Crystal & Case & Functional & Remark & Result \\
\hline
bare Ru(0001) & AlCl3 adsorbed on a full inhibitor layer of aniline (bound by aniline → C6H6N* + ½ H2; 1.9 per nm²), 1.57 nm² cell, gas at 10 Pa & transition-state theory on r2SCAN+rVV10 & not checked against measurements; with estimated vibrations & log10 of the equilibrium fractional coverage by the intact molecule, ignoring reactions (250 °C) 0.0 \\
amorphous Si3N4 with 4.3 NH2 and 4.3 NH per nm² & bis(diethylamino)silane adsorbed, 2.33 nm² cell, gas at 10 Pa & transition-state theory on rev-vdW-DF2//r2SCAN+rVV10 & not checked against measurements; one patch of a glass that a learned potential made; the slab has a lower form & log10 of the equilibrium fractional coverage by the intact molecule, ignoring reactions (250 °C) -7.9 \\
OH-terminated amorphous SiO$_{2}$ (4.1 OH nm⁻²) & bis(ethylcyclopentadienyl)ruthenium adsorbed on a full inhibitor layer of 1,2,4-triazole (bound by triazole + OH* → C2H2N3* + H2O; 3.4 per nm²), 1.45 nm² surface unit cell, gas-phase pressure of 10 Pa & transition-state theory on rev-vdW-DF2//r2SCAN+rVV10 & not checked against measurements; one patch of a glass that a learned potential made; the slab has a lower form; with estimated vibrations & log10 of the equilibrium fractional coverage by the intact molecule, ignoring reactions (250 °C) -8.4 \\
amorphous MoO$_{3}$ with an OH density of 4.1 nm⁻², as a model of native Mo oxide & acetic acid adsorbed, 1.46 nm² surface unit cell, gas-phase pressure of 10 Pa & transition-state theory on ωB97M-V//r2SCAN+rVV10 & not checked against measurements; one patch of a glass that a learned potential made & log10 of the equilibrium fractional coverage by the intact molecule, ignoring reactions (250 °C) -4.4 \\
a-WO$_{3}$ with 4.1 OH/nm² (W native oxide model) & MoCl5 adsorbed on a full inhibitor layer of (dimethylamino)trimethylsilane (bound by SiMe3(NMe2) + H* → SiC3H9* + C2H7N; 2.7 per nm²), 1.46 nm² surface unit cell, gas-phase pressure of 10 Pa & transition-state theory on optB88-vdW//r2SCAN+rVV10 & not checked against measurements; one patch of a glass that a learned potential made; with estimated vibrations & log10 of the equilibrium fractional coverage by the intact molecule, ignoring reactions (400 °C) -8.7 \\
OH-terminated amorphous HfO$_{2}$ (6.7 OH nm⁻²) & dichlorobis(cyclopentadienyl)hafnium adsorbed on a full inhibitor layer of butanethiol (bound by BuSH + OH* → C4H9S* + H2O; 3.3 per nm²), 1.19 nm² surface unit cell, gas-phase pressure of 10 Pa & transition-state theory on optB88-vdW//r2SCAN+rVV10 & not checked against measurements; one patch of a glass that a learned potential made; with estimated vibrations & log10 of the equilibrium fractional coverage by the intact molecule, ignoring reactions (250 °C) -4.8 \\
amorphous Si2N2O with 1.7 NH2, 3.4 OH and 3.4 NH per nm² & tricarbonyl(trimethylenemethane)ruthenium adsorbed on a full inhibitor layer of (dimethylamino)trimethylsilane (bound by SiMe3(NMe2) + H* → SiC3H9* + C2H7N; 2.5 per nm²), 1.18 nm² cell, gas at 10 Pa & transition-state theory on r2SCAN+rVV10 & not checked against measurements; one patch of a glass that a learned potential made; the slab has a lower form; with estimated vibrations & log10 of the equilibrium fractional coverage by the intact molecule, ignoring reactions (250 °C) -9.8 \\
clean W(110) surface & MoCl5 adsorbed on a full inhibitor layer of benzaldehyde (bound by benzaldehyde → C7H5O* + ½ H2; 2.0 per nm²), 1.48 nm² surface unit cell, gas-phase pressure of 10 Pa & transition-state theory on r2SCAN+rVV10 & not checked against measurements; with estimated vibrations & log10 of the equilibrium fractional coverage by the intact molecule, ignoring reactions (400 °C) 0.0 \\